First-principles data

compound  system  method  remark  oxygen-17 quadrupolar coupling C_Q [MHz]
amorphous InGaZnO4 (cooled at 270 K/ps)  O atom (bonded to 1 In and 3 Zn at 2.01 to 2.06 Å), defect-free, quenched sample 5  LAK on r2SCAN geometries  such values missed their lab check; a learned potential made the glass; the sign means little, as η is near 1  -1.63